When Dy$_{2}$FeAsO$_{7}$ (Imma, #74) is calculated with r2SCAN+U, the free energy of adsorption ΔG$_{ads}$ of OH is 1.48 eV, the overpotential for the oxygen evolution reaction (OER) is 0.99 V and the free energy change from *OH to *O is 2.22 eV.

We ran r2SCAN meta-GGA on Sr2GdOsO6 (C2/m) and found that its free energy of adsorption ΔG$_{ads}$ of OH is -0.38 eV, its overpotential for the oxygen evolution reaction (OER) is 1.39 V, its free energy change from *OH to *O is 0.70 eV and its absolute deviation of the OH* → O* reaction free energy from 1.6 eV is 0.90 eV.